Compound  Symmetry  System  Theory  Remark  Result
a Ge dangling bond (backed by three Ge) near the interface of GeO2 on Ge(001)  -  1.5 Å into the Ge from interface 2, total charge 0, reaction: Ge-H → bare Ge + H on a nearby anion  RPBE + transition-state theory with a kT/h prefactor  one path at one site in one model; not checked against measurements  log10(k_forward [s⁻¹]), ZPE included, at 125 °C 8.2; log10(k_forward [s⁻¹]), ZPE included, at 400 °C 10.4
a single Mo adatom on Cu(100) with Co in a quarter of its top layer  -  -  DFT-PBEsol  functionals disagree on its spin; the added element's arrangement is assumed  place-exchange energy with a surface atom -0.391 eV
Cl-covered Ru(0001) at a coverage of 4.0 Cl atoms/nm², starting from the clean surface  -  reaction 1/2 Cl2(g) → Cl(surface), periodic surface cell, 0.76 nm² in area  rev-vdW-DF2//r2SCAN+rVV10  r2SCAN+rVV10 missed its lab check  average reaction energy from zero to this coverage -2.55 eV; coverage-averaged reaction energy, 1.3 nm⁻² → this coverage -2.56 eV
a Si vacancy with added H near the interface of SiO2 on the polar faces of 4H-SiC  -  3.2 Å into the 4H-SiC from interface 1, the Si face, (0001), of 4H-SiC against SiO2  DFT-HSE06  one site in one model; the defect moves or rebonds away from this site; this method missed its lab check  E(+1/-1) − EV in terms of the 4H-SiC valence band edge 1.47 eV
Al₃Ni₅  Cmmm  Ni_Al–V_Al defect complex, a < b setting  r2SCAN + transition-state theory with r2SCAN vibrations  this method missed its lab check on diffusion in compounds; a lower form of the defect may exist  base-10 logarithm of the c-axis defect diffusivity in cm²/s at 300 °C -15.6
charge-compensated Al/Si co-doped polar orthorhombic ZrO₂ (Pca2_1) with Al on 12.5% and Si on 6.25% of cation sites and vacancies on 3.12% of O sites  -  fully relaxed Zr₂₆Al₄Si₂O₆₂ supercell, one special quasi-random structure  DFT-PBEsol  not checked against measurements; the polar phase is strongly distorted  lattice constant a 5.246 Å; b-axis length 4.995 Å; unit-cell edge c 5.018 Å
gas-phase dissociative ionization e⁻ + CNMe → CH2NC⁺ + H + 2 e⁻  -  parent molecule: methyl isocyanide  ωB97M-V//ωB97X-D3(BJ)  -  thermodynamic threshold energy at 0 K 13.32 eV
one added water molecule (whole or as two hydroxyls) in amorphous In-Ga-Zn oxide (In:Ga:Zn = 3:1:2)  -  at a site beside a void where it rests at charge 0 as two hydroxyls, with O bonded to In at 2.19 Å, In at 2.21 Å, In at 2.27 Å, and O bonded to Zn at 2.03 Å, In at 2.10 Å, Fermi level at the conduction band minimum, against water vapour  DD-PBE0  a learned potential made the glass; not checked against measurements, and a related check on crystals missed; without dispersion; one site in one model; includes a lasting rearrangement of the glass  E^f (q = 0) -1.24 eV
Mg2Ru5B4  Pbam  r2SCAN structure, axes c < a < b  LAK  -  Sharvin conductance per unit area through the (111) plane 0.506 ×10¹⁵ S/m²
initially bare wurtzite ZnO(101̄0) with 1.5 O per 100 Å² each replaced by 2 F  -  reaction O(surface) + F2(g) → 2 F(surface) + 1/2 O2(g), periodic surface cell, 1.34 nm² in area  rev-vdW-DF2//r2SCAN+rVV10  not checked against measurements  average reaction energy from zero to this coverage -4.50 eV
rock-salt MgO with 4 Sr for Mg in 16 formula units  -  one quasi-random cell, stress-free, space group P1, pseudocubic axes a ≤ b ≤ c  r2SCAN+rVV10  this method missed its lab check; the cell is polar, so this may be a frozen ferroelectric's response  soft phonon frequency for polarization along a 64 cm⁻¹; soft TO mode frequency for E ∥ b 64 cm⁻¹; soft-mode wavenumber along c 88 cm⁻¹; Δε_soft/ε_ion along a 0.53; Δε_soft/ε_ion along b 0.28; relative weight of the soft mode in the phonon part of the permittivity (E ∥ c) 0.19
diamond cubic Si  Fd-3m  In on Si's site next to a vacancy of Si, charge -1, spin 1, about D3d symmetry  r2SCAN on HSE06 geometries  -  total net spin on indium atoms -0.02 electrons; total net spin on silicon atoms 2.02 electrons
hydroxylated monoclinic ZrO₂(1̄11) with 4.5 bridging OH/nm²  -  reaction O-H* + Zr(NEtMe)4 → O-Zr(NEtMe)3* + HNEtMe (first ligand exchange), slab model with a 1.33 nm² lateral cell  transition-state theory on HSE06-D3(BJ)//r2SCAN+rVV10  r2SCAN+rVV10 missed its lab check on barriers; crowded by its periodic images  log10(k/s⁻¹) from the adsorbed state at 100 °C 8.5; log10(k/s⁻¹) from the adsorbed state at 200 °C 9.5; log10(k/s⁻¹) from the adsorbed state at 300 °C 10.1; log10(k/s⁻¹) from the adsorbed state at 400 °C 10.6
o-hafnium dioxide  Pca2₁  Ti–F complex (Ti_{Hf}–F_{O}), most favourable atomic arrangement for each defect charge  DD-r2SCAN  the supercell may bias an open shell's anisotropy; not checked against measurements  algebraically smallest eigenvalue of Pij, the elastic dipole tensor, in the 0 charge state (positive if the crystal expands) -4.6 eV; intermediate principal elastic dipole component, charge 0 (sign convention: positive = expansive) -1.4 eV; P1 in the 0 charge state (elastic dipole principal values ordered P1 ≥ P2 ≥ P3, positive for dilatation of the crystal) 0.3 eV
TiN  Fm-3m  Cu migration by the vacancy mechanism, on N's site, paired with a vacancy of N  RPBE on r2SCAN geometries  not checked against measurements; activation energies built on it missed their lab check  3D migration barrier 2.55 eV; energy of the highest solute–vacancy exchange transition state above the lowest-energy solute–vacancy pair 1.77 eV
gas-phase ligand exchange Ni(CH2CHCH2)Cp + Al(CH3)3 → Ni(CH3)Cp + Al(CH2CHCH2)(CH3)2  -  -  ωB97X-D3(BJ)  -  length of the newly formed Ni–C bond in the first product 1.95 Å; Mayer bond order (MBO) of the newly formed Ni–C bond in the first product 1.05; Hirshfeld atomic charge of nickel in product 1 0.28 e; d(Al–C) of the new bond in the second product 2.00 Å; Mayer bond order of the new Al-C bond in the second product 1.48; Hirshfeld charge on Al in the second product 0.49 e
HfZrO4  Cmmm  N on O's site, on the 4g site with 1 Hf + 2 Zr neighbours at a mean 2.10 Å  DD-RSH-CAM  this method missed its lab check on levels  zero-phonon line for electron capture in charge state 0 3.69 eV; reorganisation energy λ for electron capture by a centre of charge 0 1.40 eV; average phonon energy ⟨ħω⟩ for electron trapping at a defect of charge 0 55 meV; lower bound on the Huang–Rhys factor S for electron capture in charge state 0 25.5; classical barrier for nonradiative electron capture in the 0 charge state 0.93 eV; photoluminescence peak energy for radiative recombination of a conduction-band electron with the defect in charge state 0 2.29 eV
clean amorphous InGaZnO₄  -  F atom (bonded to C; F-C 1.39 Å) of intact adsorbed hexafluorobutadiene, surface coverage 0.86 nm⁻²  PBEsol ΔSCF on r2SCAN+rVV10 geometries  not checked against measurements; one small patch, and a learned potential made the glass; a bond of the surface opens  F 1s XPS peak shift on the binding-energy scale (zero at F bonded to C in gas-phase C₄F₆, with its heavy neighbor 1.35 Å away) -2.24 eV
alpha-quartz silicon(IV) oxide  P3₂21  F–Mg complex (Fᵢ–Mg_{Si}), charge -2, spin 1/2, about C1 symmetry, nucleus: Si with 4 O at 1.64 to 1.69 Å and 1 F at 1.77 Å, 1.67 Å from the atom with the most spin  PBEsol on HSE06 geometries  -  net unpaired spin inside the atomic Voronoi polyhedron -0.014 electrons
aluminium nitride  -  interstitial H atom (Hᵢ), charge 0, spin 1/2, about C3v symmetry, nucleus: N with 4 Al at 1.88 to 1.92 Å and 1 H at 2.11 Å, 2.11 Å from the atom with the most spin, mean of 3 alike  DFT-HSE06  this charge is never the stable one  ¹⁴N Fermi contact hyperfine constant 13.0 MHz; axial part b of the ¹⁴N hyperfine interaction (A∥ = a_iso + 2b) 3.56 MHz; ¹⁴N NQCC 0.20 MHz; nuclear quadrupole coupling asymmetry η 0.03; net unpaired spin inside the atomic Voronoi polyhedron 0.064 electrons; spin-up minus spin-down s occupation in the atom's PAW sphere 0.005 electrons
substitutional Cl on the O site in amorphous Ga-Zn-O (Ga:Zn = 1:1)  -  on a fourfold-coordinated O site with Ga (1.92, 1.96 Å) and Zn (2.00, 2.21 Å) neighbors in the defect-free host  DFT-HSE06  a learned potential made the glass; not checked against measurements; one site in one model  V_O filling energy per ½Cl₂ (charge 0 vacant, +1 occupied, εF at the CBM, negative if energy is released) -2.41 eV; V_O filling energy per ½Cl₂ (charge +2 vacant, +1 occupied, εF at the CBM, negative if energy is released) -3.28 eV
bare RuAl (110) substrate  -  surface Ru atom (bonded to 6 Al and 4 Ru, and to Si and Cl of the adsorbate; 0.2 Å above the adsorbate-free surface's top heavy atom) beside reacted SiHCl3 (split into Cl2Si (on Ru), H (on Ru) and Cl (on Al and Ru)), surface coverage 1.00 nm⁻²  r2SCAN ΔSCF on r2SCAN+rVV10 geometries  its lab check passed, but had no case like this; other products may be lower  Ru 3d5/2 CLS relative to the substrate component 0.31 eV; initial-state component of the Ru 3d5/2 binding energy shift with respect to the substrate line 0.32 eV; final-state contribution to the Ru 3d5/2 core-level shift relative to the substrate peak -0.01 eV
amorphous In-Ga-Zn-O (In:Ga:Zn = 2:1:1)  -  In atom (bonded to 5 O; 3.79 Å from the defect) at an O vacancy holding two H (charge +2; as one H on metal and a hydroxyl; the missing O was bonded to 1 In, 1 Ga and 1 Zn; nearest metals Ga at 1.8 Å, Zn at 2.1 Å, In at 2.1 Å, Ga at 3.0 Å and Zn at 3.6 Å)  LAK on r2SCAN geometries  such values missed their lab check, which had only other elements; a learned potential made the glass; includes a lasting rearrangement of the glass  C_Q (e²qQ/h) of ¹¹⁵In 165 MHz
reaction Mo((CH3)3CN)2Cl2* + B* → Mo((CH3)3CN)2Cl* + BCl* on Mo(110)  -  -  optB88-vdW//rev-vdW-DF2  this method puts whole depositions too far uphill  reaction energy at infinite separation of the adsorbed species 0.59 eV
gaseous MoO2F⁻  -  singlet, anion of: fluorodioxomolybdenum  ωB97X-D3(BJ)  -  Mo partial atomic charge (Hirshfeld) 0.39 e; partial charge per O atom (Hirshfeld) -0.51 e; F partial atomic charge (Hirshfeld) -0.36 e
Si(001)-(2×1), bare except at the reaction site  -  reaction H* + H* → H2(g) (recombinative desorption) at facing atoms of two dimer rows (Si-H and Ge-H), slab model with a 2.36 nm² lateral cell  RPBE//r2SCAN+rVV10  not checked against measurements; a bare dimer is flat rather than buckled in some state; a state with two lone dangling bonds may have a lower, spin-polarized form; includes a rearrangement after desorption; its electronic state is in doubt  ΔE_des of the gaseous product -0.83 eV
surface decomposition of AlH₃Cl* to AlH₃* + Cl* on the Al termination of Al₃Ti(110)  -  -  r2SCAN+rVV10//rev-vdW-DF2  the same calculation in rev-vdW-DF2 missed its lab check  reaction barrier measured from the adsorbed reactant 0.42 eV
decomposition of surface-bound N(CH₃)₃ to surface-bound CH₃N(CH₂)CH₃ and hydrogen adatom on W(110)  -  -  RPBE//rev-vdW-DF2  not checked against measurements  reaction energy at infinite separation of the adsorbed species -0.64 eV
gaseous NbO(NH2)3  -  name: triamidooxoniobium  PBE0-D3(BJ)//ωB97X-D3(BJ)  not checked against measurements  vertical detachment energy (VDE) of the anion 1.00 eV
amorphous oxide of In and Zn in the atomic ratio 5:1  -  O atom (bonded to 3 In and 1 Zn at 2.11 to 2.26 Å), defect-free, melt-quenched sample 2  r2SCAN with semicore states  such values missed their lab check; a learned potential made the glass  ¹⁷O quadrupole coupling C_Q (eQV_zz/h) -1.46 MHz
surface decomposition of CH₂OH* to CHOH* + H* on the Si termination of NiSi₂(111)  -  -  harmonic transition-state theory on r2SCAN+rVV10//rev-vdW-DF2  the same calculation in rev-vdW-DF2 missed its lab check on barriers  log₁₀ of the forward rate constant kf (s⁻¹) at 200 °C -2.6; log₁₀ of the forward rate constant kf (s⁻¹) at 300 °C 0.0; log₁₀ of the forward rate constant kf (s⁻¹) at 400 °C 1.9; log10 kb (s⁻¹ per site, unit coverages) at 300 °C 6.8
Ga₈Ag₃Y₃  Immm  crystal structure from r²SCAN, cell edges a, b, c in order of increasing length  HSE06 + Boltzmann transport with a constant mean free path  not checked against measurements  orbital contribution to the transverse MR ratio (3-axis avg., B·λ = 100 T·nm) 4.0 %; orbital contribution to the transverse MR ratio (3-axis avg., B·λ = 1000 T·nm) 84 %; longitudinal orbital magnetoresistance Δρ/ρ at Bℓ = 100 T nm, averaged over three axes 1.8 %; longitudinal orbital magnetoresistance Δρ/ρ at Bℓ = 1000 T nm, averaged over three axes 27 %